Computed values

diamond cubic silicon (No. 227), Ni$_{i}$-In$_{Si}$, charge 0, spin 1/2, about Cs symmetry, nucleus: Si with 4 Si at 2.36 Å, 5.89 Å from the atom with the most spin, mean of 2 alike / HSE / net spin on the atom (in its Voronoi cell): 0.018 electrons / net s spin on the atom (in its PAW sphere): 0.002 electrons / net p spin on the atom (in its PAW sphere): 0.006 electrons / net d spin on the atom (in its PAW sphere): 0.001 electrons
ferroelectric orthorhombic hafnium oxide, N$_{O}$-Al$_{Hf}$, charge -1, spin 1/2, on the O site with 3 Hf at a mean 2.10 Å, about C1 symmetry, nucleus: Hf with 6 O at 2.02 to 2.31 Å and 1 N at 2.22 Å, 2.22 Å from the atom with the most spin, mean of 2 alike / PBEsol on HSE06 geometries (remark: the electron may be partly the host's own) / net spin on the atom (in its Voronoi cell): -0.003 electrons
4H-silicon carbide, F$_{C}$-Al$_{Si}$, 4H polytype, charge +1, spin 1/2, on the hexagonal site of Si and the quasi-cubic site of C, about Cs symmetry, nucleus: Si with 3 C at 1.83 to 1.85 Å, with the most spin, mean of 2 alike / DD-PBE0 on HSE06 geometries (remark: this charge is never the stable one) / net spin on the atom (in its Voronoi cell): 0.233 electrons
hexagonal lanthanum oxide (No. 164), H$_{i}$-Al$_{La}$, charge 0, spin 1/2, about C1 symmetry, nucleus: La with 7 O at 2.33 to 2.76 Å, 6.75 Å from the atom with the most spin / HSE (remark: this charge is never the stable one; the cell is far too small for this state) / net spin on the atom (in its Voronoi cell): 0.005 electrons / net d spin on the atom (in its PAW sphere): 0.002 electrons / net f spin on the atom (in its PAW sphere): 0.002 electrons